Calculated properties

initially bare monoclinic ZrO2(-111), after replacing 10.5 O per nm² by S, 1.33 nm² cell by r2SCAN+rVV10 (remark: a rebuilt layer, which a real surface needn't reach) -> shift of the vacuum level from the unmodified surface (against the potential deep in the slab) 1.26 eV
a rearranged form of bare monoclinic HfO2(001), after adsorbing 5.7 HCl per nm², 1.05 nm² cell by RPBE//r2SCAN+rVV10 (remark: a rebuilt layer, which a real surface needn't reach) -> shift of the vacuum level from the unmodified surface (against the potential deep in the slab) 0.13 eV
monolayer H-terminated Si(110) (one H per top Si atom) after adsorbing 2.4 HF molecules per nm², periodic surface cell, 1.25 nm² in area by HSE06//r2SCAN+rVV10 (remark: a rebuilt layer, which a real surface needn't reach; r2SCAN+rVV10 missed its lab check on level shifts) -> shift of the vacuum level from the unmodified surface (against the potential deep in the slab) 0.51 eV
rearranged OH-terminated amorphous InGaZnO4 with 0.9 OH/nm² replaced by Cl, periodic surface cell, 1.16 nm² in area by HSE06//r2SCAN+rVV10 (remark: one patch of a glass that a learned potential made) -> shift of the vacuum level from the unmodified surface (against the potential deep in the slab) 0.52 eV
rearranged form of α-cristobalite SiO2(101) with NH2, after replacing 4.9 NH2 per nm² by Cl, periodic surface cell, 1.63 nm² in area by rev-vdW-DF2//r2SCAN+rVV10 (remark: the surface is metastable, as it has a lower form) -> shift of the vacuum level from the unmodified surface (against the potential deep in the slab) 2.05 eV
initially bare AlN(10-10), after adsorbing 19.4 F per nm², 0.93 nm² cell by r2SCAN+rVV10 (remark: a rebuilt layer, which a real surface needn't reach) -> shift of the vacuum level from the unmodified surface (against the potential deep in the slab) 2.28 eV
initially bare GaAs(110), after adsorbing 3.0 Cl per nm², 1.35 nm² cell by HSE06//r2SCAN+rVV10 (remark: a rebuilt layer, which a real surface needn't reach; r2SCAN+rVV10 missed its lab check on level shifts) -> shift of the vacuum level from the unmodified surface (against the potential deep in the slab) 0.66 eV
Si0.5Ge0.5(100), with OH on each dimer's Si and H on its Ge, on alternate sides of the row, after replacing 3.3 OH per nm² by F, periodic surface cell, 1.23 nm² in area by r2SCAN+rVV10 (remark: one random arrangement of the alloy; this method missed its lab check on level shifts) -> shift of the vacuum level from the unmodified surface (against the potential deep in the slab) 1.02 eV
restructured clean β-Si3N4(0001) after N-to-Cl exchange of 0.7 N nm⁻² at 3 Cl per N removed, periodic surface cell, 1.50 nm² in area by RPBE//r2SCAN+rVV10 (remark: a rebuilt layer, which a real surface needn't reach) -> shift of the vacuum level from the unmodified surface (against the potential deep in the slab) 0.18 eV
initially bare α-Al2O3(0001), after replacing 0.7 O per nm² by 2 Br each, 1.37 nm² cell by r2SCAN+rVV10 -> shift of the vacuum level from the unmodified surface (against the potential deep in the slab) 1.27 eV
HBr-treated bixbyite In2O3(111) (bare before treatment, 10.1 HBr/nm² adsorbed), periodic surface cell, 1.78 nm² in area by r2SCAN+rVV10 (remark: a rebuilt layer, which a real surface needn't reach) -> shift of the vacuum level from the unmodified surface (against the potential deep in the slab) 1.67 eV
initially bare MgO(100), after adsorbing 2.8 HBr per nm², 1.41 nm² cell by r2SCAN+rVV10 (remark: a rebuilt layer, which a real surface needn't reach) -> shift of the vacuum level from the unmodified surface (against the potential deep in the slab) 1.90 eV
HCl-covered rutile TiO2(110) (0.9 HCl/nm², initially bare), periodic surface cell, 1.15 nm² in area by HSE06//r2SCAN+rVV10 (remark: sensitive to the slab's thickness) -> shift of the vacuum level from the unmodified surface (against the potential deep in the slab) 0.15 eV
4H-SiC(0001), with one H on each top Si atom, after replacing 1.0 H per nm² by F, periodic surface cell, 0.98 nm² in area by r2SCAN+rVV10 (remark: on the hexagonally stacked one of this polytype's two terraces; this method missed its lab check on level shifts) -> shift of the vacuum level from the unmodified surface (against the potential deep in the slab) 0.19 eV
hydroxylated β-Ga2O3(010) (starting terminal/bridging OH = 5.8/5.8 nm⁻²) with Cl substituting for OH at a coverage of 8.7 Cl nm⁻², periodic surface cell, 1.37 nm² in area by r2SCAN+rVV10 (remark: a rebuilt layer, which a real surface needn't reach) -> shift of the vacuum level from the unmodified surface (against the potential deep in the slab) 1.68 eV
initially bare bixbyite Y2O3(111) surface after replacement of 0.5 O/nm² with Cl (2 Cl per O replaced), periodic surface cell, 1.94 nm² in area by rev-vdW-DF2//r2SCAN+rVV10 -> shift of the vacuum level from the unmodified surface (against the potential deep in the slab) 0.30 eV